{"formula": "InGaZnO₄ in the amorphous state", "case": "O atom (bonded to 1 In, 2 Ga and 1 Zn; 3.66 Å from the defect) at interstitial H (charge -1; as a hydroxyl; nearest metals Ga at 2.2 Å, Zn at 2.3 Å, Ga at 2.7 Å, Ga at 2.7 Å and In at 3.0 Å)", "xc": "LAK on r2SCAN geometries", "remark": "such values missed their lab check; a learned potential made the glass; metals trap two of the electrons, and in HSE06 such forms are almost never as stable as charge +1", "quadrupole coupling C_Q of ¹⁷O [MHz]": 2.66}